Simulation summary

We ran r2SCAN on hcp Ru (101̄3)[12̄10] symmetric tilt grain boundary containing Cu (substituting for Ru 2.3 Å from the boundary plane, one solute atom per 0.67 nm²) (remark: this method missed its lab check) and found that its energy of the segregated solute minus that of the solute on a substitutional site in bulk Ru is -0.23 eV. We ran r2SCAN on r2SCAN+rVV10 geometries on a free-standing (111) film of 2 cation layers cut from polar orthorhombic (Pca21) HfO2 (polar axis c, with 1 × (OH⁻ added on the positive face and H⁺ added on the negative face) per 45 Å² cell) (remark: not checked against measurements; sensitive to the arrangement of H) and found that its vacuum level offset ΔE_vac (positive polar face minus negative polar face) is 0.77 eV. When the aqueous cleavage of the Hf-O bond of Hf(OH)3-OTi(OH)3 (a cluster model of doped or mixed HfO2) by H2O2 (keeping its O-O bond) (3 further explicit waters, etchant at 1 mol/L, an alternative to the lowest path found, a path on which the metal first binds the new group) is calculated with LC-ωPBE-D3(BJ)/SMD//B3LYP-D4 (remark: this method missed its lab check; the metal has fewer neighbors than in many solids, so may react far more easily than its film; the metal may hold too few waters; ωB97M-V's barriers on metals are below measured ones; forms with a further bridge, which can be much lower, were left out), the largest free energy barrier at 25 °C measured from the reactants or any preceding minimum is 72.1 kJ mol⁻¹. We ran transition-state theory on ωB97M-V//r2SCAN+rVV10 on the reaction O-H* + SiHCl3 → O-SiHCl2* + HCl on amorphous Si₂N₂O (1.7 NH₂/nm², 3.4 OH/nm², 3.4 NH/nm²) (1.18 nm² cell, gas at 10 Pa) (remark: r2SCAN+rVV10 missed its lab check on sticking probabilities; its edge-sharing tetrahedra may be unusually reactive; one patch of a glass that a learned potential made; the slab has a lower form) and found that its log10 of the reaction probability at 250 °C is -4.6. We ran rev-vdW-DF2 on C₂H₅ adsorbed on Al/Sc-terminated Al₃Sc(111) (1.16 nm² cell) and found that its φ (coverage 7.7 nm⁻²) is 3.28 eV, its average net Bader charge on each adsorbate at 7.7 nm^-2 is -0.74 e, its φ (coverage 8.6 nm⁻²) is 3.24 eV, its average net Bader charge on each adsorbate at 8.6 nm^-2 is -0.74 e, its φ (coverage 10.3 nm⁻²) is 3.16 eV and its average net Bader charge on each adsorbate at 10.3 nm^-2 is -0.71 e. When the Sn_Si–N_O center in α-quartz silica (space group P3₂21) (charge 0, C1 symmetry, local vibrational mode: the only one, mainly a stretch of Si-N, in a phonon gap) is calculated with r2SCAN (remark: its lab check passed, but had no case like this), the harmonic frequency ω is 944 cm^-1, the harmonic vibrational frequency with the defect's ¹⁴N replaced by ¹⁵N is 922 cm^-1 and the harmonic wavenumber for ²⁸Si → ³⁰Si substitution at a site 1.72 Å from the N atom of the defect is 937 cm^-1. When the gas-phase reaction AlH2(OMe) → AlH3 + HCHO is calculated with ωB97M-V//PBE0-D3(BJ) (remark: not checked against measurements; the saddle lies below the separated products), the ΔH‡_298K for a single step is 183.4 kJ mol⁻¹, the Gibbs free energy of activation at 298 K and 1 bar (one step) is 184 kJ mol⁻¹, the Gibbs free energy of activation at 500 K and 1 bar (one step) is 185 kJ mol⁻¹ and the Gibbs free energy of activation at 700 K and 1 bar (one step) is 185 kJ mol⁻¹. When Si_Ga in β-gallium oxide (charge +1, on the Ga site with 4 O at 1.84 to 1.87 Å) is calculated with r2SCAN, the Bader effective charge of an individual O atom at a distance of 1.6 Å from the defect center is -1.50 e, the avg. Bader charge (3 O sites, 1.7 Å from defect center) is -1.49 e, the avg. Bader charge (2 Ga sites, 3.0 Å from defect center) is 1.92 e, the avg. Bader charge (5 Ga sites, 3.3 Å from defect center) is 2.00 e, the avg. Bader charge (3 O sites, 3.3 Å from defect center) is -1.30 e and the Bader effective charge of an individual O atom at a distance of 3.4 Å from the defect center is -1.29 e. We ran PBE0-D3(BJ) on gaseous AsMe2(vinyl) and found that its smallest As-C interatomic distance, central atom to ligand is 1.940 angstrom, its largest As-C separation between central As and a ligand C is 1.965 angstrom, its central As atomic charge from intrinsic atomic orbitals is 0.56 e and its central-atom As charge from Bader charge analysis is 0.93 e. When cleavage of the BCl–NH₃ bond in gas-phase BCl(NH₃) is calculated with PBE0-D3(BJ)//ωB97X-D3(BJ) (remark: not checked against measurements), the D_0 is 0.38 eV. When the reaction [C6H6N]* + Mo(C6H6)2 → [C6H6N]Mo(C6H6)* + C6H6 at a full inhibitor layer of aniline (bound by aniline + OH* → C6H6N* + H2O; 4.5 per nm²), less one molecule per cell, on a-Al₂O₃ (7.2 OH/nm²) (1.11 nm² cell, gas at 10 Pa) is calculated with transition-state theory on r2SCAN+rVV10 (remark: not checked against measurements; a structure isn't fully relaxed; from a constrained structure, not a true saddle; one patch of a glass that a learned potential made; the slab has a lower form; the true top may be higher; with estimated vibrations), the log10 of the reaction probability at 250 °C is -22.1. We ran r2SCAN+rVV10 on gadolinium-doped ZrO₂ in the polar Pca2_1 phase, Gd on 6.25% of cation sites with compensating V_O on 1.56% of O sites ((111) film at -1% biaxial strain, one quasi-random Zr30Gd2O63 cell, uniform polarization reversal through the tetragonal structure) (remark: this method missed its lab check; real films switch at far lower fields) and found that its intrinsic E_c from the steepest slope of the path (forward) is 7.9 MV/cm and its intrinsic E_c from the steepest slope of the path (backward) is 4.9 MV/cm.